DFT results

We ran HSE06, with r2SCAN's spin-orbit correction on ordered Hg0.5Cd0.25Zn0.25Br2 in R3m (wavelength: 355, thickness: 2000, diameter: 50, bias: 3, gap: HSE06, bands: semilocal) and found that its theoretical band gap energy Eg of the photodiode material is 2.82 eV.
We ran HSE06, with r2SCAN's spin-orbit correction on ordered Mg0.5Zn0.5Te in I-42d (wavelength: 355, thickness: 2000, diameter: 80, bias: 5, gap: HSE06, bands: semilocal) and found that its theoretical band gap energy Eg of the photodiode material is 2.54 eV.
When Ca2In2O5 in Cmcm (wavelength: 248, thickness: 2000, diameter: 80, bias: 5, gap: HSE06, bands: semilocal) is calculated with HSE06, with r2SCAN's spin-orbit correction, the theoretical band gap energy Eg of the photodiode material is 3.92 eV.
When hexagonal barium monoaluminate in P63 (wavelength: 193, thickness: 2000, diameter: 50, bias: 3, gap: HSE06, bands: semilocal) is calculated with HSE06, with r2SCAN's spin-orbit correction, the theoretical band gap energy Eg of the photodiode material is 5.80 eV.
When BeIrSbTe2 in Pca21 (wavelength: 430, thickness: 500, diameter: 20, bias: 1.2, gap: HSE06, bands: semilocal) is calculated with HSE06, with r2SCAN's spin-orbit correction, the theoretical band gap energy Eg of the photodiode material is 1.46 eV.
We ran HSE06, with r2SCAN's spin-orbit correction on AlBiSe4Zn in P4/nnc (wavelength: 355, thickness: 2000, diameter: 80, bias: 5, gap: HSE06, bands: semilocal) and found that its theoretical band gap energy Eg of the photodiode material is 0.84 eV.
When BeIrS2Sb in Pca21 (wavelength: 430, thickness: 500, diameter: 20, bias: 1.2, gap: HSE06, bands: semilocal) is calculated with HSE06, with r2SCAN's spin-orbit correction, the theoretical band gap energy Eg of the photodiode material is 2.33 eV.
When HgTe3Zn2 in Cmc21 is calculated with HSE06, with r2SCAN's spin-orbit correction, the theoretical band gap energy Eg of the photodiode material is 1.11 eV.
When lithium gallium oxide in P212121 (wavelength: 193, thickness: 1200, diameter: 40, bias: 3, gap: HSE06, bands: semilocal) is calculated with HSE06, with r2SCAN's spin-orbit correction, the theoretical band gap energy Eg of the photodiode material is 5.06 eV.
We ran HSE06, with r2SCAN's spin-orbit correction on PdS3Si in C2/m (wavelength: 443, thickness: 2000, diameter: 50, bias: 3, gap: HSE06, bands: semilocal) and found that its theoretical band gap energy Eg of the photodiode material is 2.33 eV.
We ran HSE06, with r2SCAN's spin-orbit correction on Mg5Sb12Sn6Zn in I-4 and found that its theoretical band gap energy Eg of the photodiode material is 0.43 eV.
We ran HSE06, with r2SCAN's spin-orbit correction on molybdic oxide in P-1 (wavelength: 355, thickness: 2000, diameter: 50, bias: 3, gap: HSE06, bands: semilocal) and found that its theoretical band gap energy Eg of the photodiode material is 2.91 eV.